Calculated properties

| crystal | system | functional | remark | result |
|---|---|---|---|---|
| gaseous RuCl2 | name: ruthenium dichloride | CCSD(T)//ωB97X-D3(BJ) | not checked against measurements | ionization energy without geometry relaxation 9.99 eV; AIE 9.78 eV; vertical electron affinity 2.59 eV; EA_adiab 2.65 eV; vertical detachment energy (VDE) of the anion 2.71 eV |
| gaseous TeI4 | name: tellurium tetraiodide | B2GP-PLYP-D3(BJ)//ωB97X-D3(BJ) | not checked against measurements | ionization energy without geometry relaxation 8.34 eV; adiabatic ionization potential with rearrangement of the cation 7.96 eV; EA_adiab 3.60 eV |